Computed values

When L10 PtPd (P4/mmm) is calculated with DFT (r2SCAN), the D_calc is 16.63 g cm⁻³, the nearest-neighbor distance averaged over all atoms is 2.767 Å, the lattice constant a is 2.767 Å, the cell length c is 3.931 Å and the d_min(Pt–any atom) is 2.767 Å.
When BaAl2C2 (P-3m1) is calculated with DFT (r2SCAN), the D_calc is 4.679 g cm⁻³, the nearest-neighbor distance averaged over all atoms is 2.283 Å, the lattice constant a is 3.553 Å, the cell length c is 6.988 Å and the mean distance between the barium site and the 18 closest atoms is 3.305 Å.
When ordered IrIn0.5Al0.5 (P4/mmm) is calculated with DFT (r2SCAN), the D_calc is 14.46 g cm⁻³, the nearest-neighbor distance averaged over all atoms is 2.650 Å, the lattice constant a is 2.983 Å, the cell length c is 6.792 Å and the mean distance between the aluminum site and the 8 closest atoms is 2.588 Å.
When Nb4Si3GeS4 (I-42m) is calculated with r²SCAN+D3(BJ), the D_calc is 5.862 g cm⁻³, the nearest-neighbor distance averaged over all atoms is 2.550 Å, the lattice constant a is 4.895 Å, the cell length c is 15.53 Å and the mean distance between the sulfur site and the 4 closest atoms is 2.619 Å.